First-principles data

Q: What does r2SCAN give for N-decorated O vacancy near the interface of amorphous HfO₂ on amorphous In₂O₃ (2.4 angstroms inside the In₂O₃ (amorphous) from interface 1) (remark: one site in one model; the glass itself may hold the carrier; includes a wider rearrangement of the stack; the same calculation in HSE06 missed its lab check)?
A: The ε(+4/+2) − E_VBM, a-In₂O₃ is 1.05 eV.